Simulation summary

At the r²SCAN level, TiVInC (#187) shows a formation energy of -0.6 eV per atom. At the GGA-PBEsol level, ordered Ti₃ZnAl₀.₅In₁.₅ (#107) shows a formation energy of -0.2 eV per atom.